| Compound | Symmetry | Method | Volume-normalised absorption cross-section of a small spherical particle in water over 400–700 nm [μm²/μm³] | Volume-normalised absorption cross-section of a small spherical particle in water over 700–1350 nm [μm²/μm³] |
|---|---|---|---|---|
| RuRh<sub>2</sub>Au | No. 123 | DFT-r2SCAN | 8.0 | 1.7 |
| SrNiAl<sub>4</sub>Si<sub>2</sub> | No. 123 | DFT-r2SCAN | 8.9 | 4.5 |
| Ba<sub>2</sub>Pd<sub>4</sub>Ga<sub>3</sub>Ge | No. 115 | DFT-r2SCAN | 33 | 4.3 |
| Sn<sub>3</sub>Se<sub>4</sub> | No. 12 | r2SCAN+rVV10 | 9.0 | 8.2 |